{"formula": "Mo thermal ALD process Mo(C6H6)2/O2/NH3 on Mo(110)", "case": "doses: 10 Pa for 2 s then 100 Pa for 10 s then 100 Pa for 10 s, with 5 s purges", "xc": "a mean-field microkinetic model on RPBE//rev-vdW-DF2 (worse than guessing on published processes)", "remark": "this model missed its lab check; the model has no sink for the precursor's carbon, so any that stays limits growth; saturation is unsure, as dense layers rebuild the surface; no growth of Mo, with solid Mo4O11 favoured; that may be false, as this functional puts deposition too far uphill; the lack of growth may be false, as a ligand can't leave in the model", "net Mo gain per ALD cycle at a substrate temperature of 200 °C [atoms/nm²]": 0.00}
{"formula": "thermal ALD of MoSi2 on Si-terminated tetragonal MoSi2(112) from MoH2Cp2, then Si2H6", "case": "doses: 10 Pa for 2 s then 100 Pa for 10 s, with 5 s purges", "xc": "a mean-field microkinetic model on rev-vdW-DF2 (worse than guessing on published processes)", "remark": "this model missed its lab check; growth from the precursor alone may be false; the model has no sink for the precursor's carbon, so any that stays limits growth; saturation is unsure, as dense layers rebuild the surface; no growth of MoSi2; that may be false, as this functional puts deposition too far uphill", "net Mo gain per ALD cycle at a substrate temperature of 200 °C [atoms/nm²]": 0.00, "net Si gain per ALD cycle at a substrate temperature of 200 °C [atoms/nm²]": 0.00}
{"formula": "thermal ALD cycle MoBr4 → purge → Si2H6 → purge for Mo5Si3 on the Si-terminated (110) surface of Mo5Si3", "case": "doses: 10 Pa for 2 s then 100 Pa for 10 s, with 5 s purges", "xc": "a mean-field microkinetic model on RPBE//rev-vdW-DF2 (worse than guessing on published processes)", "remark": "this model missed its lab check; growth from the precursor alone may be false; some by-products' volatility is assumed; no growth of Mo5Si3; that may be false, as this functional puts deposition too far uphill", "net Mo gain per ALD cycle at a substrate temperature of 100 °C [atoms/nm²]": 0.00, "net Si gain per ALD cycle at a substrate temperature of 100 °C [atoms/nm²]": 0.00, "net Mo gain per ALD cycle at a substrate temperature of 200 °C [atoms/nm²]": 0.00, "net Si gain per ALD cycle at a substrate temperature of 200 °C [atoms/nm²]": 0.00}